DFT results

a (101) superlattice of rutile TiO2 and GeO2, 2 and 1 cation planes in turn, stress-free by HSE06 on r2SCAN+rVV10 geometries (remark: not checked against measurements) -> ΔE relative to 0.667 TiO2 (rutile) + 0.333 GeO2 (rutile) 68.3 meV per formula unit